First-principles data

Within DFT-HSE06, triclinic C4H13NO6P2Zn (P-1) is found to have a calculated band gap of 6.91 eV.
tetragonal Ru5Al4Ge (ruthenium aluminum germanide) (P4/mmm) was studied in DFT-r2SCAN, where its states at the Fermi level equals 0.68 per eV per atom.
HfFe4B2 (P42/mnm) was studied in DFT-r2SCAN, where its reflectance (450 nm) equals 51 %, its reflectance (550 nm) equals 55 %, its reflectance (633 nm) equals 58 % and its reflectance (650 nm) equals 59 %.
Within r2SCAN+rVV10, monoclinic Rb3La2CeS6 (rubidium lanthanum cerium sulfide) (C2/m) is found to have an other spins edge below the valence band top of 2.02 eV and an other spins edge above the conduction band bottom of 0.05 eV.
Within r2SCAN+rVV10, tetragonal Y2SnSe (yttrium tin selenide) (I41/amd) is found to have a resistivity times mean free path along worst axis of 63.0 ×10⁻¹⁶ Ω m².
BaCrSe3 (C2221) was studied in r2SCAN+rVV10, where its plasma frequency equals 1.38 eV, its rms Fermi velocity equals 1.86 ×10⁵ m/s, its resistivity times mean free path equals 53.2 ×10⁻¹⁶ Ω m², its lowest plasma frequency equals 0.74 eV, its highest plasma frequency equals 1.86 eV and its resistivity times mean free path along best axis equals 33.0 ×10⁻¹⁶ Ω m².
Within DFT-r2SCAN, CoTi3Se6 (R-3) is found to have a log moment slope with log volume of 1.28 and a hydrostatic bulk modulus of 59.5 GPa.
triclinic V2O5 (vanadium oxide) (P-1) was studied in DFT-r2SCAN, where its electron mass (at 23° from [1−10]) equals 1.9 m_e, its electron mass (at 20° from the normal to the ab plane) equals 2.6 m_e and its electron mass (at 14° from [110]) equals 8.3 m_e.